[DFT-r2SCAN] monoclinic La3Ga4Al2 [C2/m, No. 12], (100) surface, top layer a half-occupied layer of La, then Ga: outer atoms move out from slab middle (La) = -0.31 Å
[r²SCAN+rVV10] orthorhombic Ba2SrAs4 [Fdd2, No. 43], (010) surface, top layer BaAs, then SrAs2: outer atoms move out from slab middle (As) = -0.04 Å, outer atoms move out from slab middle (Ba) = 0.04 Å
[DFT-r2SCAN] D0a NbPt3, (001) surface, top layer 2 Pt, then NbPt: outer atoms move out from slab middle (Pt) = -0.11 Å
[DFT-r2SCAN] orthorhombic Sr2Si5N8 [Pmn2_1, No. 31], (100) surface, top layer a half-occupied layer of Si2N4, then Sr2Si3N4: outer atoms move out from slab middle (Si) = -0.26 Å
[DFT-r2SCAN] monoclinic Sr2Ca3Ag2 [C2/m, No. 12], (100) surface, top layer a half-occupied layer of Ca, then Ca and SrAg: outer atoms move out from slab middle (Ca) = -0.22 Å
[r²SCAN+rVV10] orthorhombic Na2AuBi [Cmcm, No. 63], (310) surface, top layer Na, then Bi, Na and 2 Au: outer atoms move out from slab middle (Na) = -0.38 Å
[DFT-r2SCAN] X2 phase yttrium orthosilicate, (10-1) surface, top layer O, then O and Y: outer atoms move out from slab middle (O) = -0.14 Å
[DFT-r2SCAN] orthorhombic TmRuGe [Pnma, No. 62], (100) surface, top layer Tm, then Ru: outer atoms move out from slab middle (Tm) = -0.22 Å
[r²SCAN+rVV10] orthorhombic Ba2ZnS3 [Pnma, No. 62], (101) surface, top layer Ba, then 2 S and BaS: outer atoms move out from slab middle (Ba) = -0.36 Å
[DFT-r2SCAN] cubic Ca3SiO [Pm-3m, No. 221], (110) surface, top layer a half-occupied layer of Ca, then CaSiO (remark: The ionisation energy lies outside the usual range, so it may be wrong): outer atoms move out from slab middle (Ca) = -0.44 Å
[DFT-r2SCAN] Mg2Ta2O7 [P-1], (100) surface, ending in Mg over O: outer atoms move out from slab middle (Mg) = -0.79 Å
[r²SCAN+rVV10] triclinic C8H18Cu3N12O6S2 [P-1, No. 2], (001) surface, top layer H, then H, H, C and N: outer atoms move out from slab middle (H) = -0.08 Å
[DFT-r2SCAN] double perovskite LiLa2SbO6, (10-1) surface, top layer O, then O and O: outer atoms move out from slab middle (O) = -0.20 Å
[r²SCAN+rVV10] rhombohedral LaAgTeS [R-3m, No. 166], (10-17) surface, top layer S, then Te: outer atoms move out from slab middle (S) = 0.09 Å
[DFT-r2SCAN] orthorhombic Ca4FeN4 [Ibca, No. 73], (001) surface, top layer N, then 2 Ca: outer atoms move out from slab middle (N) = -0.23 Å
[DFT-r2SCAN] monoclinic YBiO4 [C2/c, No. 15], (110) surface, top layer O, then Y: outer atoms move out from slab middle (O) = 0.12 Å
[DFT-r2SCAN] monoclinic strontium dialuminate (SrAl4O7) [C2/c, No. 15], (100) surface, top layer a half-occupied layer of SrO, then AlO2: outer atoms move out from slab middle (Sr) = -0.69 Å, outer atoms move out from slab middle (O) = -0.42 Å
[DFT-r2SCAN] monoclinic NbCo2B [P2_1/c, No. 14], (011) surface, top layer B, then Co: outer atoms move out from slab middle (B) = -0.20 Å
[r²SCAN+rVV10] tetragonal ordered GeTe0.8Se0.2 [I4/mmm, No. 139], (107) surface, top layer a half-occupied layer of Se, then Ge: outer atoms move out from slab middle (Se) = -0.27 Å
[DFT-r2SCAN] orthorhombic Na2LiGaAs2 [Cmce, No. 64], (010) surface, top layer Na, then As: outer atoms move out from slab middle (Na) = -0.09 Å
[DFT-r2SCAN] Mn2Fe [C2/c], (001) surface, ending in Mn2Fe over Mn2Fe: outer atoms move out from slab middle (Mn) = 0.06 Å, outer atoms move out from slab middle (Fe) = -0.14 Å
[DFT-r2SCAN] monoclinic Ca5Zn4 [C2/m, No. 12], (100) surface, top layer Ca, then Ca and Zn: outer atoms move out from slab middle (Ca) = -0.12 Å
[DFT-r2SCAN] Ti3CN2 [Immm], (001) surface, ending in TiN over TiC: outer atoms move out from slab middle (Ti) = -0.12 Å, outer atoms move out from slab middle (N) = -0.06 Å
[DFT-r2SCAN] kappa-phase Zr9Mo4B, (10-10) surface, top layer 2 Zr, then 2 Zr and B: outer atoms move out from slab middle (Zr) = -0.25 Å
[DFT-r2SCAN] SrB2S4 [R-3], (01-12) surface, ending in S over SrB: outer atoms move out from slab middle (S) = 0.05 Å
[DFT-r2SCAN] Pt2Mo-type VNi2, (011) surface, top layer Ni, then V: outer atoms move out from slab middle (Ni) = -0.04 Å
[DFT-r2SCAN] perovskite Ti3AlC, (111) surface, top layer a half-occupied layer of C, then Ti3Al: outer atoms move out from slab middle (C) = -0.23 Å
[DFT-r2SCAN] tetragonal Tb2Ni2Sn [P4/mbm, No. 127], (100) surface, top layer Tb, then Ni: outer atoms move out from slab middle (Tb) = -0.14 Å
[DFT-r2SCAN] Fe6Al2B [P-62m], (10-10) surface, ending in Fe over Al: outer atoms move out from slab middle (Fe) = -0.10 Å
[r²SCAN+rVV10] orthorhombic Sr2BiInSe5 [Cmc2_1, No. 36], (100) surface, top layer Sr2BiInSe5, then Sr2BiInSe5: outer atoms move out from slab middle (Sr) = -0.34 Å, outer atoms move out from slab middle (Bi) = -0.14 Å, outer atoms move out from slab middle (In) = -0.20 Å
[DFT-r2SCAN] tetragonal LaNiPdSi2 [I-4m2, No. 119], (001) surface, top layer a half-occupied layer of La, then Si: outer atoms move out from slab middle (La) = -0.26 Å
[DFT-r2SCAN] tetragonal Zr3P [P4_2/n, No. 86], (100) surface, top layer Zr, then P: outer atoms move out from slab middle (Zr) = -0.18 Å